1. CaIr3P2 (No. 12): DFT (r2SCAN) closest Ir–P contact distance 2.27 Å, closest Ca–P contact distance 2.93 Å, closest Ca–Ir contact distance 2.94 Å